Simulation summary

MoGeSi (P4/nmm) | r²SCAN | DOS at EF: 0.11 per eV per atom
Li₆BaZn₂ (P4/mmm) | GGA-PBEsol | DOS at EF: 0.67 per eV per atom